Computed values

FeSi-type chromium monosilicide, [110] axis strained by -4.5%, remaining dimensions unchanged
functional: MACE-MPA-0 (machine-learned potential)
energy relative to the unstrained cell: 24.88 meV/atom
uniaxial stress, positive in tension: -13.79 GPa

Co3CuN [Pm-3m]
functional: vdW-DF-C09
volume: 10.1 Å³/atom

HfCrAu₆ [P4/mmm]
functional: MACE-MPA-0 (machine-learned potential)
remark: not the ground state
volume: 18.2 Å³/atom

silver bismuth ditelluride [R-3m], input structure in space group R-3m
functional: r2SCAN+rVV10
formation energy: -0.19 eV/atom

Zr₃Hf₂TiGe₂P [Amm2], Amm2 ordered phase, 67% dissimilar pairs
functional: r²SCAN
lattice constant a: 3.753 Å
lattice constant b: 12.47 Å
lattice constant c: 7.160 Å
density: 8.472 g/cm³
mean distance to the nearest neighbour: 2.693 Å

Zr₂CoAs₂ [P6₃/mmc]
functional: HSE
lowest optical phonon at the zone centre (negative if imaginary): 91.94 cm⁻¹

TiMoPbC [P63mc]
functional: HSE
remark: without LO-TO splitting
highest zone-center phonon frequency: 675 cm-1

VFe₃ [Pm-3m]
functional: MS-B86bl
remark: doubtful
volume: 11.1 Å³/atom

CaNiO [P42/mmc]
functional: optB86b-vdW
formation energy: -1.62 eV/atom

BaAu₂SiSe₄ [I222]
functional: r²SCAN
mean electron effective mass: 0.28 m_e

W₂Mo₂SeTe₇ [P3m1], ε_[1-100] = +2%, uniaxial
functional: TASK
calculated band gap: 0.36 eV

LaRuPbSi [P2₁/m], ε_[010] = -1%, uniaxial
functional: mTASK
density of states within about 0.2 eV of the Fermi level: 0.351 states/eV per atom